According to DFT-HSE06, a (001)-oriented slab of TlCO2H (around 9 Å in thickness) has an EA of 2.88 eV.